{"compound": "HfZr3Se8", "space_group": "R-3m", "method": "r²SCAN + spin-orbit coupling", "VB split-off energy [eV]": 0.48, "energy separation of the spin-split valence bands [meV]": 0.00, "linear-in-k valence-band spin-splitting parameter [eV Å]": 0.00, "spin-orbit-induced spin splitting in the conduction band [meV]": 0.00, "conduction-band spin-splitting coefficient α [eV Å]": 0.00}
{"compound": "SrCaTeSe", "space_group": "R3m", "method": "r²SCAN + spin-orbit coupling", "VB split-off energy [eV]": 0.70, "energy separation of the spin-split valence bands [meV]": 0.00, "spin-orbit-induced spin splitting in the conduction band [meV]": 0.00}
{"compound": "SrCaSe2", "space_group": "P4/mmm", "method": "r²SCAN + spin-orbit coupling", "VB split-off energy [eV]": 0.40, "energy separation of the spin-split valence bands [meV]": 0.00, "linear-in-k valence-band spin-splitting parameter [eV Å]": 0.00, "spin-orbit-induced spin splitting in the conduction band [meV]": 0.00, "conduction-band spin-splitting coefficient α [eV Å]": 0.00}
{"compound": "Ba3SrO4", "space_group": "Cmmm", "method": "r²SCAN + spin-orbit coupling", "VB split-off energy [eV]": 0.27, "energy separation of the spin-split valence bands [meV]": 0.00, "linear-in-k valence-band spin-splitting parameter [eV Å]": 0.00, "spin-orbit-induced spin splitting in the conduction band [meV]": 0.00, "conduction-band spin-splitting coefficient α [eV Å]": 0.00}